{"compound": "zinc-blende GaSb", "space_group": "F-43m", "system": "(110) surface, 4.3 Å film", "method": "PBEsol", "mean distance to the nearest neighbour [Å]": 2.606, "distance between the film's outermost nuclei [Å]": 2.753, "shortest distance between two atoms [Å]": 2.606}
{"compound": "(100) HfNb3N4 surface", "space_group": "Imm2", "system": "6.0 Å film", "method": "PBE", "mean distance to the nearest neighbour [Å]": 2.085, "distance between the film's outermost nuclei [Å]": 4.592, "shortest distance between two atoms [Å]": 2.002}
{"compound": "(001) rocksalt indium(III) phosphide surface", "space_group": "Fm-3m", "system": "11.1 Å film", "method": "PBE", "mean distance to the nearest neighbour [Å]": 2.721, "distance between the film's outermost nuclei [Å]": 8.366, "shortest distance between two atoms [Å]": 2.714}
{"compound": "(11-20) Cd2AsCl surface", "space_group": "P3m1", "system": "4.4 Å film", "method": "PBEsol", "mean distance to the nearest neighbour [Å]": 2.526, "distance between the film's outermost nuclei [Å]": 3.338, "shortest distance between two atoms [Å]": 2.500}
{"compound": "(100) WGeSi surface", "space_group": "I4mm", "system": "4.9 Å film", "method": "PBE", "mean distance to the nearest neighbour [Å]": 2.525, "distance between the film's outermost nuclei [Å]": 3.634, "shortest distance between two atoms [Å]": 2.421}
{"compound": "(111) LaIn3 surface", "space_group": "Pm-3m", "system": "10.8 Å film", "method": "PBEsol", "mean distance to the nearest neighbour [Å]": 3.231, "distance between the film's outermost nuclei [Å]": 8.170, "shortest distance between two atoms [Å]": 3.141}
{"compound": "HfTiGe2Si2", "space_group": "C2", "system": "(100) surface, 6.5 Å film", "method": "PBEsol", "mean distance to the nearest neighbour [Å]": 2.590, "distance between the film's outermost nuclei [Å]": 4.648, "shortest distance between two atoms [Å]": 2.524}
{"compound": "marcasite-type OsP2", "space_group": "Pnnm", "system": "(010) surface, 8.8 Å film", "method": "r2SCAN", "mean distance to the nearest neighbour [Å]": 2.248, "distance between the film's outermost nuclei [Å]": 7.505, "shortest distance between two atoms [Å]": 2.211}